crystal	space group	case	functional	remark	result
Al3As7GaInY2	No. 8	-	DFT (r2SCAN)	-	average distance from the As site to its first coordination shell 2.537 Å
ZrFeCo$_4$	F$\bar{4}$3m	(001) biaxial strain, ε$_∥$ = -3.6%, ε$_⊥$ = 0	EAM (force field)	-	strain-induced change in total energy 46.46 meV atom⁻¹; half-trace of the in-plane stress tensor (compression negative) -17.85 GPa
Ba$_3$NiO$_4$	R$\bar{3}$c	-	WC	-	largest on-site spin moment 1.249 μB
Sr2Cu3O5	Cmmm	+1.6% uniaxial strain along [100], other dimensions held	SevenNet-0 (machine-learned potential)	-	strain-induced change in total energy 2.476 meV atom⁻¹; uniaxial stress (+ tensile, − compressive) 3.576 GPa
Sc4Au3Cu	P4/mmm	-0.75% biaxial strain in the (001) plane	MACE-MPA-0 (machine-learned potential)	-	strain-induced change in total energy 0.798 meV atom⁻¹; half-trace of the in-plane stress tensor (compression negative) -0.890 GPa
BaNbB$_4$	P6/mmm	-	DFT (r2SCAN)	without LO-TO splitting	highest Γ-point phonon frequency 742 cm^-1
PtCu6In	P-6m2	-	DFT-PBEsol	-	volume 12.9 Å³ per atom
Sc3CoPb3Ge2	P-62m	on the lattice of Sc3CoGa3Ge2	DFT (r2SCAN)	-	electronic DOS in a window of about ±0.2 eV centered on the Fermi energy 0.554 states/eV per atom; elastic constant C$_{11}$ 183.5 GPa; elastic constant C$_{12}$ 352.8 GPa; elastic constant C$_{13}$ 129.5 GPa; elastic constant C$_{33}$ 245.3 GPa; elastic constant C$_{44}$ 43.98 GPa